With GGA-PBE, we obtain for a (103)-oriented surface of BaRh₂Pb₂ (space group I4/mmm) an E_vac − EF of 3.64 eV.